Computed values

## tetragonal Ni₃Co₃FeMn [P4mm], (001) biaxial strain, ε = +1.5%
SevenNet-l3i5 (machine-learned potential) results
volume: 11.1 Å³ per atom

## trigonal Cd₆S₄SeTe [P3m1]
Stillinger-Weber (force field) results
lowest optical phonon at the zone centre (negative if imaginary): 36.64 cm⁻¹

## tetragonal ZrSiTe [P4/nmm], -1% axial strain in the [110] direction
PET-OMAD-S+D3(BJ) (machine-learned potential) results
remark: without LO-TO splitting
highest zone-center phonon: 338 cm⁻¹

## LuIn2GaO6 [R3]
PBE results
remark: doubtful
hole mass (harmonic mean over directions): 2.486 m_e

## Fe4B3 [C2/c]
PBE results
magnetic moment: 0.96 μB per atom

## CsCl-type MgRh [Pm3̄m]
PBE results
formation energy: -0.45 eV per atom

## rhombohedral ScGaO₃ [R3c]
HSE06 results
computed band gap: 5.25 eV

## monoclinic CoFe₇ [P2/m], -2% axial strain in the [010] direction
PBEsol results
magnetic moment: 2.19 μB per atom

## rhombohedral B₂CS [R3m]
PET-MAD-S 1.6 (machine-learned potential) results
remark: without LO-TO splitting
highest zone-center phonon: 1058 cm⁻¹

## orthorhombic SnO [Pmn2₁], (010) biaxial strain, ε = +1.2%
optB86b-vdW results
remark: without LO-TO splitting
highest zone-center phonon: 476 cm⁻¹

## orthorhombic Sb₂WO₆ [Aea2], (010) biaxial strain, ε = -2%
r2SCAN results
hole mass (harmonic mean over directions): 1.128 m_e

## rhombohedral AlGa₂Y₂N₅ [R3m]
LDA results
density: 6.310 g/cm³
mean distance to the nearest neighbour: 2.191 Å
lattice constant a: 3.148 Å
lattice constant c: 38.12 Å
mean distance from the Y site to its 6 nearest neighbours: 2.320 Å